## TaFeRu2 (Fm-3m)
phonons alone in PBEsol, with the spins held in order, at 300 K results
phonon-limited electrical resistivity at room temperature: 16.25 uOhm cm
electron mean free path due to electron-phonon scattering at room temperature: 11.7 nm

## orthorhombic WMn₂B₄ (Immm)
phonons alone in PBEsol, with the spins held in order, at 300 K results
phonon-limited electrical resistivity at room temperature: 12.27 uOhm cm
electron mean free path due to electron-phonon scattering at room temperature: 15.5 nm